Crystal & System & Functional & Remark & Energy barrier for polarization reversal [meV per formula unit] \\
\hline
vacancy-compensated ZrO2:Y (space group Pca21, 6.25 at.% Y on a cation basis, 1.56% of O sites empty, dopants filling neighboring cation planes ⊥ c in turn) & polar–spacer layer exchange pathway, uniform ferroelectric switching in a Zr30Y2O63 supercell at zero stress & HSE06 on r²SCAN+rVV10 geometries & not checked against measurements & 29.4 \\